* V on Si's site near the interface of SiO2 on the polar faces of 4H-SiC, 1.3 Å into the 4H-SiC from interface 2, the C face, (000-1), of 4H-SiC against SiO2, at a site bonded to 4 C: HISS (remark: one site in one model; one charge is only metastable; includes a wider rearrangement of the stack; not converged with the cell's size) E(-1/-2) − E_V in terms of the 4H-SiC valence band edge 4.23 eV, E(-1/-3) − E_V in terms of the 4H-SiC valence band edge 3.87 eV